First-principles data

CaTa2S4 [Pnnm, #58] | r²SCAN | K0: 91 GPa
Pd2Pt4Si3 [I-4m2, #119] | GGA-PBE | theoretical density: 12.62 g/cm³ | formation energy with respect to competing phases: 16 meV per atom | cohesive energy Ec: 5.50 eV per atom | DOS at the Fermi level: 0.28 per eV per atom
BaCa2Bi2 [P-3m1, #164] | GGA-PBE | calculated minimum direct energy gap: 1.15 eV
B3O4F [Pca21, #29] | r²SCAN | ΔHf: -2.62 eV per atom
CsRb2InF6 [C2/c, #15] | r²SCAN | ΔHf: -2.96 eV per atom
KMnO2 [Pmmn] | r2SCAN+rVV10 | average volume per atom: 12.9 Å³/atom
NaTl3Be2F8 [P-3m1] | HSE | calculated bandgap: 5.35 eV
K2CaY2Se5 [P2/m, #10] | r2SCAN+rVV10 | magnetic moment per atom: 0.00 Bohr magnetons per atom
AgSH [Ama2, #40] | r²SCAN | theoretical density: 4.38 g/cm³ | formation energy with respect to competing phases: 9 meV per atom | cohesive energy Ec: 2.85 eV per atom
Li3NiGa2 [I41/amd, #141] | r²SCAN | magnetic moment per atom: 0.00 Bohr magnetons per atom
Rb2LiPO4 [Cmc21, #36] | HSE | calculated minimum direct energy gap: 6.37 eV
Sc2PtBe [Fm-3m, #225] | r²SCAN | magnetic moment per atom: 0.00 Bohr magnetons per atom
Ni2As [P-62m, #189] | r²SCAN | average volume per atom: 12.2 Å³/atom
NaBO2 [P21, #4] | r2SCAN+rVV10 | theoretical density: 2.71 g/cm³ | cohesive energy Ec: 5.71 eV per atom [measured: NaBO2 (hexagonal, R-3c): density = 2.464 g/cm³]
RbLiPt [P63/mmc, #194] | HSE | calculated bandgap: 0.82 eV
hexagonal CsMnF3 [P63/mmc] | r2SCAN+U | magnetic moment per atom: 0.00 Bohr magnetons per atom
beta-HfNI | r2SCAN+rVV10 | magnetic moment per atom: 0.00 Bohr magnetons per atom
MgTi2O4 [Fd-3m, #227] | r²SCAN | theoretical density: 4.01 g/cm³ | cohesive energy Ec: 6.30 eV per atom | DOS at the Fermi level: 0.48 per eV per atom [measured: density = 4.05 g/cm³ (spinel, pycnometry)]
PdS [P42/mmc, #131] | HSE | calculated minimum direct energy gap: 1.06 eV [measured: PdS (P42/m): band gap = 1.6 eV (approximate, n-type)]
RbK2HgF5 [C2/c] | r2SCAN+rVV10 | magnetic moment per atom: 0.00 Bohr magnetons per atom
LiLu3Au2In3 [P-62m, #189] | r²SCAN | theoretical density: 11.00 g/cm³ | formation energy with respect to competing phases: -23 meV per atom | cohesive energy Ec: 3.88 eV per atom | DOS at the Fermi level: 0.36 per eV per atom
LaAl2(BO3)3 [P321, #150] | r²SCAN | average volume per atom: 9.7 Å³/atom
Sr2YSbO6 [P21/c] | an optimally tuned hybrid (PBE-based, with a spin-orbit correction) | offset of the lowest direct gap above the band gap, calculated with the optimally tuned hybrid: 0.07 eV
Ta4WSiB2 [I4/mcm, #140] | GGA-PBE | magnetic moment per atom: 0.00 Bohr magnetons per atom